DFT results

[r²SCAN] AlN, silicon substitutional on aluminum paired with a zirconium substitutional on aluminum, lowest-energy configuration for each charge state (remark: not checked against measurements): lowest principal value of the force dipole tensor at defect charge q = 0 (positive when it dilates the crystal) = 4.3 eV, middle principal value of the elastic dipole tensor P_ij at q = 0 (positive = expands the crystal) = 10.5 eV, elastic dipole tensor, max. principal value (q = 0, > 0 for expansion) = 14.9 eV
[HSE] GaN, arsenic substitutional on nitrogen paired with a lithium substitutional on gallium, lowest-energy configuration for each charge state (remark: not checked against measurements): lowest eigenvalue of the elastic dipole tensor in charge state -2, with the Fermi level at the VBM (positive for lattice expansion) = 19.2 eV, middle of the three eigenvalues of the elastic dipole P, charge state q = -2, Fermi level pinned at the VBM, P > 0 for expansion = 19.2 eV, maximum eigenvalue of the elastic dipole tensor P_ij for q = -2 and E_F = E_VBM (positive = expansive) = 21.3 eV
[r²SCAN] α-Al₂O₃, chlorine substitutional on oxygen paired with an yttrium substitutional on aluminum, lowest-energy configuration for each charge state (remark: the supercell may bias an open shell's anisotropy; not checked against measurements): lowest eigenvalue of the elastic dipole tensor in charge state +2, with the Fermi level at the VBM (positive for lattice expansion) = 31.3 eV, middle of the three eigenvalues of the elastic dipole P, charge state q = +2, Fermi level pinned at the VBM, P > 0 for expansion = 37.8 eV, maximum eigenvalue of the elastic dipole tensor P_ij for q = +2 and E_F = E_VBM (positive = expansive) = 49.7 eV
[HSEsol] MgO, sodium substitutional on magnesium paired with a sodium substitutional on magnesium, lowest-energy configuration for each charge state (remark: the pair may not be bound; not checked against measurements): lowest eigenvalue of the elastic dipole tensor in charge state -2, with the Fermi level at the VBM (positive for lattice expansion) = 12.2 eV, middle of the three eigenvalues of the elastic dipole P, charge state q = -2, Fermi level pinned at the VBM, P > 0 for expansion = 12.8 eV, maximum eigenvalue of the elastic dipole tensor P_ij for q = -2 and E_F = E_VBM (positive = expansive) = 14.2 eV
[DD-r²SCAN] Si₂N₂O in Cmc2₁, nitrogen-on-oxygen antisite defect paired with a nitrogen-on-oxygen antisite defect, lowest-energy configuration for each charge state (remark: the supercell may bias an open shell's anisotropy; not checked against measurements): lowest eigenvalue of the elastic dipole tensor in charge state +1, with the Fermi level at the VBM (positive for lattice expansion) = 2.1 eV, middle of the three eigenvalues of the elastic dipole P, charge state q = +1, Fermi level pinned at the VBM, P > 0 for expansion = 2.7 eV, maximum eigenvalue of the elastic dipole tensor P_ij for q = +1 and E_F = E_VBM (positive = expansive) = 14.9 eV
[DD-r²SCAN] 4H-SiC in P6₃mc, beryllium substitutional on silicon paired with a magnesium substitutional on silicon, lowest-energy configuration for each charge state (remark: not checked against measurements): lowest principal value of the force dipole tensor at defect charge q = 0 (positive when it dilates the crystal) = 3.4 eV, middle principal value of the elastic dipole tensor P_ij at q = 0 (positive = expands the crystal) = 11.7 eV, elastic dipole tensor, max. principal value (q = 0, > 0 for expansion) = 13.0 eV
[DD-r²SCAN] monoclinic HfO2 in P21/c, Sr on Hf's site next to interstitial Li, in its lowest form at each charge (remark: not checked against measurements): lowest eigenvalue of the elastic dipole tensor in charge state -1, with the Fermi level at the VBM (positive for lattice expansion) = 16.0 eV, middle of the three eigenvalues of the elastic dipole P, charge state q = -1, Fermi level pinned at the VBM, P > 0 for expansion = 18.6 eV, maximum eigenvalue of the elastic dipole tensor P_ij for q = -1 and E_F = E_VBM (positive = expansive) = 30.9 eV
[HSE] ZnO, osmium substitutional on zinc, lowest-energy configuration for each charge state (remark: not checked against measurements): lowest eigenvalue of the elastic dipole tensor in charge state +3, with the Fermi level at the VBM (positive for lattice expansion) = 11.8 eV, middle of the three eigenvalues of the elastic dipole P, charge state q = +3, Fermi level pinned at the VBM, P > 0 for expansion = 18.6 eV, maximum eigenvalue of the elastic dipole tensor P_ij for q = +3 and E_F = E_VBM (positive = expansive) = 18.8 eV
[r²SCAN] zinc-blende InP in F-43m, Ag on In's site, in its lowest form at each charge: lowest principal value of the force dipole tensor at defect charge q = 0 (positive when it dilates the crystal) = -4.0 eV, middle principal value of the elastic dipole tensor P_ij at q = 0 (positive = expands the crystal) = -4.0 eV, elastic dipole tensor, max. principal value (q = 0, > 0 for expansion) = 0.1 eV
[HSE] rhombohedral perovskite LaAlO₃, calcium substitutional on lanthanum paired with a nitrogen substitutional on oxygen, lowest-energy configuration for each charge state (remark: rough, as the host's stress is far from linear; depends on the cell's size; not checked against measurements): lowest eigenvalue of the elastic dipole tensor in charge state +4, with the Fermi level at the VBM (positive for lattice expansion) = -1.0 eV, middle of the three eigenvalues of the elastic dipole P, charge state q = +4, Fermi level pinned at the VBM, P > 0 for expansion = 20.8 eV, maximum eigenvalue of the elastic dipole tensor P_ij for q = +4 and E_F = E_VBM (positive = expansive) = 30.4 eV
[DD-r²SCAN] GaAs, oxygen substitutional on arsenic paired with a tin substitutional on gallium, lowest-energy configuration for each charge state: lowest principal value of the force dipole tensor at defect charge q = 0 (positive when it dilates the crystal) = -10.2 eV, middle principal value of the elastic dipole tensor P_ij at q = 0 (positive = expands the crystal) = -10.2 eV, elastic dipole tensor, max. principal value (q = 0, > 0 for expansion) = 5.4 eV
[GGA-PBEsol] wurtzite BeO in P63mc, interstitial Na, in the lowest form on its migration path (remark: not checked against measurements): lowest eigenvalue of the elastic dipole tensor in charge state +1, with the Fermi level at the VBM (positive for lattice expansion) = 14.5 eV, middle of the three eigenvalues of the elastic dipole P, charge state q = +1, Fermi level pinned at the VBM, P > 0 for expansion = 15.0 eV, maximum eigenvalue of the elastic dipole tensor P_ij for q = +1 and E_F = E_VBM (positive = expansive) = 29.3 eV
[HSE] beta-Ga₂O₃ in C2/m, magnesium substitutional on gallium paired with a zinc substitutional on gallium, lowest-energy configuration for each charge state (remark: the supercell may bias an open shell's anisotropy; not checked against measurements): lowest eigenvalue of the elastic dipole tensor in charge state -1, with the Fermi level at the VBM (positive for lattice expansion) = 5.4 eV, middle of the three eigenvalues of the elastic dipole P, charge state q = -1, Fermi level pinned at the VBM, P > 0 for expansion = 7.9 eV, maximum eigenvalue of the elastic dipole tensor P_ij for q = -1 and E_F = E_VBM (positive = expansive) = 9.3 eV
[r²SCAN] zinc-blende ZnS in F-43m, Sn on Zn's site next to a vacancy of Zn, in the lowest form on its migration path (remark: a rival form or path lies close; not checked against measurements): lowest principal value of the force dipole tensor at defect charge q = 0 (positive when it dilates the crystal) = 1.4 eV, middle principal value of the elastic dipole tensor P_ij at q = 0 (positive = expands the crystal) = 1.7 eV, elastic dipole tensor, max. principal value (q = 0, > 0 for expansion) = 1.9 eV